Simulation summary

DFT-PBEsol predicts that NiPd2Ag2 (space group P2/m, No. 10) has a mean distance from Pd to its 12 nearest neighbours of 2.759 Å and a mean distance from Ag to its 12 nearest neighbours of 2.761 Å.
DFT-r2SCAN predicts that PtPd3Fe4 (space group C222, No. 21) has a mean distance from Pd to its 12 nearest neighbours of 2.694 Å.